First-principles data

crystal, space group, case, theory, result
Zr4PdAg3, P4/mmm, -, HSE12s, density of states within about 0.2 eV of the Fermi level 0.928 states/eV per atom
Au1 Ni5 Sn6, No. 148, "-2.25% biaxial strain parallel to (0001), zero out-of-plane strain", PBEsol, "density of states within about 0.4 eV of the Fermi level 0.453 states/eV per atom; energy relative to the unstrained cell 15.91 meV/atom; mean in-plane stress, positive in tension -6.841 GPa"
Sc4As3Te, Cmmm, -, LAK, computed band gap 0.00 eV
TiTa3Nb4, P4/mmm, -, PET-OMat-S (machine-learned potential), formation energy 0.02 eV per atom